monoclinic C5H4O3 (P2_1/c, No. 14) by r2SCAN+D4 (remark: doubtful) → CBM effective mass 3.09 m0
trigonal CaGeSeO6 (P312, No. 149) by HSE06 (remark: doubtful) → hole effective mass m_h* harmonically averaged over directions 5.094 m0
chalcopyrite ZnSiP2, -0.8% biaxial strain in the (001) plane by TASK (remark: doubtful) → CBM effective mass 0.33 m0 [measured: unstrained ZnSiP2 (I-42d): electron mass 0.11 m_e]
cubic TiRhCoTl (F-43m, No. 216) by PBEsol (remark: without LO-TO splitting) → ω_max(Γ) 199 cm⁻¹